First-principles data

r2SCAN run on SiC (space group F-43m), Al on Si's site at the C core of the 90° Shockley partial, Burgers vector 1/6⟨112⟩, line along ⟨110⟩, glide plane (111), core structure: glide set, with the double-period reconstruction, one defect per 12.3 Å of line finished: d_NN(Al) at the dislocation core, q = -1 = 1.98 Å, q_Löwdin(Al) at the dislocation core, defect charge q = -1 = 0.83 e, distance r from the core center, most stable site, charge state -1 = 3.6 Å, excess Voronoi volume, in the undecorated dislocation core, of the lowest-energy site for defect charge -1 = 6.6 %